DFT results

tetragonal Zn2Ca3Sr (P4/mmm, #123)
functional: PET-OMAD-S (machine-learned potential)
volume per atom: 30.5 Å³/atom

tetragonal InCuAu2 (I4/mmm, #139)
functional: DFT (PBEsol)
volume per atom: 16.6 Å³/atom

GaGe (P4/nmm), on the lattice of SnGe
functional: DFT (PBEsol)
avg. NN distance rNN: 3.036 Å
average distance from the Ga site to its 13 nearest neighbors: 3.264 Å

trigonal ZnAu2LaSi2 (P-3m1, #164)
functional: r2SCAN meta-GGA
enthalpy of formation: -0.47 eV atom⁻¹

BaAgO2 (Cmmm)
functional: SCAN
D(E) averaged from about 0.2 eV below to about 0.2 eV above EF: 0.433 states/eV per atom

rhombohedral LuFrSe2 (R-3m, #166), +1.6% (10-10) biaxial strain, out-of-plane dimension fixed
functional: r²SCAN+SOC
calculated band gap Eg: 2.02 eV

CaSn2N2 (R-3m)
functional: HSE06+D3(BJ)
calculated band gap Eg: 1.78 eV

tetragonal GaCuMg2Se4 (I-42m, #121)
functional: r2SCAN meta-GGA
bulk modulus: 58 GPa